Computed values

Mo–(CH3)3CN bond cleavage in adsorbed Mo((CH3)3CN) on Mo(111), with both fragments staying adsorbed | optB88-vdW//rev-vdW-DF2 (remark: this method puts whole depositions too far uphill) | ΔE_rxn (species adsorbed separately): 0.28 eV
HCl-dosed m-HfO2(-111), initially clean, at an uptake of 6.9 HCl nm⁻², 1.31 nm^2 surface supercell | r2SCAN+rVV10 (remark: a rebuilt layer, which a real surface needn't reach) | mean net atomic charge (Bader) of added Cl with 1 Hf neighbors: -0.68 e | average Cl–Hf bond length of added Cl bonded to 1 Hf: 2.540 Å
WOF4 in I4 | rev-vdW-DF2 (remark: not checked against measurements; has imaginary modes) | Gibbs free energy of formation at 200 °C in the harmonic approximation, from solid W, O2 gas at 1 bar and F2 gas at 1 bar: -2.355 eV atom⁻¹ | Gibbs free energy of formation at 300 °C in the harmonic approximation, from solid W, O2 gas at 1 bar and F2 gas at 1 bar: -2.290 eV atom⁻¹ | Gibbs free energy of formation at 400 °C in the harmonic approximation, from solid W, O2 gas at 1 bar and F2 gas at 1 bar: -2.227 eV atom⁻¹
the reaction cyclo[C(C(CH2)2)CH(O)CHC(CH2)CHCH]* + O* → cyclo[C(C(CH2)2)CH(O)CHC(CH)CHCH]* + OH* on Ru(0001) | harmonic transition-state theory on RPBE//rev-vdW-DF2 | 200 °C forward rate constant per site at unit coverages, log10(k/s⁻¹): -6.2 | 300 °C forward rate constant per site at unit coverages, log10(k/s⁻¹): -2.8 | 400 °C forward rate constant per site at unit coverages, log10(k/s⁻¹): -0.3 | log10 of the reverse reaction rate per site in s⁻¹ at unit coverages and 300 °C: 6.8
MgO in Fm-3m, H on O's site, charge +1 | HSE06 | isotropic on-site force constant of H: 3.6 eV/Å²
P-doped Ir(111) (one substitutional P in the topmost layer) | RPBE on rescaled rev-vdW-DF2 geometries (remark: the same calculation in rev-vdW-DF2 missed its lab check on pure metals) | E_subst for P replacing Ir, with μ(P) = E(PH3, gas) − (3/2)E(H2, gas) and μ(Ir) = E(solid Ir) per atom: -0.02 eV | segregation energy ΔE_seg referenced to a like site 4.4 Å beneath the surface (negative values favour this site): -1.47 eV
SiH2OC(CH3)(CHC(CH3)(O)) adsorbed on Rh(211) | rev-vdW-DF2 (remark: some starts fell apart, so it may be short-lived) | shortest C–Rh bond length between adsorbate and surface: 2.15 Å | shortest O–Rh bond length between adsorbate and surface: 2.00 Å | shortest Si–Rh bond length between adsorbate and surface: 2.31 Å | shortest H–Rh bond length between adsorbate and surface: 1.66 Å | largest C-C bond length inside the adsorbate: 1.52 Å | longest intra-adsorbate C-O bond length: 1.45 Å
α-Ga2O3 in R-3c, Cr on Ga's site | r²SCAN | distance between Cr and its nearest neighbor O in the +3 charge state: 1.70 Å | displacement of Cr from the lattice site in charge state +3: 0.02 Å | distance between Cr and its nearest neighbor O in the +2 charge state: 1.70 Å | displacement of Cr from the lattice site in charge state +2: 0.06 Å | distance between Cr and its nearest neighbor O in the +1 charge state: 1.86 Å | displacement of Cr from the lattice site in charge state +1: 0.06 Å
Al:ZrO2, monoclinic P21/c, with Al on 6.25% of cation sites, compensating V_O on 1.56% and uncompensated V_O on 3.12% of O sites, no applied stress, one SQS realization with cell contents Zr30Al2O61 | LDA (remark: not checked against measurements; the gap is narrow, which makes responses unsure) | direction-averaged clamped-strain static permittivity: 19.6 | mean electronic dielectric constant: 6.16 | lowest principal low-frequency permittivity at constant strain, electronic plus ionic: 15.8 | intermediate principal clamped static permittivity ε^S: 20.4 | greatest principal value of the static relative permittivity tensor at zero strain change: 22.7
bare Ag(111) surface, ordered monolayer of the carboxylic acid C13H26O2 (R-COOH → RCOO* + ½ H2, R = dodecyl), coverage 4.63 molecules nm⁻², 1 per surface cell | rev-vdW-DF2 | total number of gauche linkages in the tails: 0 per cell | average number of molecule–surface bonds: 3 per molecule | bond length ⟨r(O_mol–Ag_surf)⟩: 2.34 Å
wurtzite BeO in P6_3mc, F_i diffusion, path: the lowest for long-range travel within one plane, charge -1 | HSE06 (remark: not checked against measurements) | barrier height for migration: 0.49 eV
amorphous SiO2 with 4.1 OH per nm², C atom (in C12H33HfN4; bonded to 3 H and C; C-C 1.53 Å; one of 3 alike) of reacted Hf(NEtMe)4 (turned into C12H33HfN4 (with H from the slab, on O)), coverage 0.69 per nm² | HSE06 ΔSCF on r2SCAN+rVV10 geometries (remark: not checked against measurements; one small patch, and a learned potential made the glass; the surface is metastable, as it has a lower form; other products may be lower) | C 1s BE shift referenced to C attached to 3 H and one C in TEMAHf vapor: -0.60 eV
amorphous In2O3, O atom (bonded to 4 In; 3.07 Å from the defect) at interstitial H (charge -1; as H on metal; nearest metals In at 1.9 Å, In at 2.0 Å, In at 2.9 Å, In at 3.1 Å and In at 3.1 Å) | HSE06 on r2SCAN geometries (remark: such values missed their lab check; a learned potential made the glass; usually not the lowest form at this charge) | ¹⁷O C_Q: -2.22 MHz
amorphous Al2O3 surface with 7.2 F atoms per nm², reaction MoF6 → MoF5* + F*, simulation cell cross-section 1.11 nm² | rev-vdW-DF2//r2SCAN+rVV10 (remark: r2SCAN+rVV10 missed its lab check on barriers; a lower, reacted state exists; includes a rearrangement of the surface; one patch of a glass that a learned potential made; the slab has a lower form) | reaction barrier from the adsorbed state: 0.04 eV
MoOF6²⁻ (aq), pentagonal bipyramidal, S = 0 | ωB97M-V/SMD//B3LYP-D4 with no outer waters | smallest WBI between Mo and a bonded F atom: 0.42 | highest molybdenum–fluorine Wiberg bond order: 0.55 | molybdenum–oxo Wiberg bond order (WBO): 1.87
amorphous indium-gallium oxide (1:2 In:Ga), O atom (bonded to 3 Ga; 2.78 Å from the defect) at interstitial H (charge +1; as a hydroxyl; nearest metals Ga at 2.3 Å, In at 2.5 Å, Ga at 2.7 Å, Ga at 2.8 Å and In at 3.1 Å) | HSE06 on r2SCAN geometries (remark: such values missed their lab check; a learned potential made the glass) | ¹⁷O C_Q: 6.62 MHz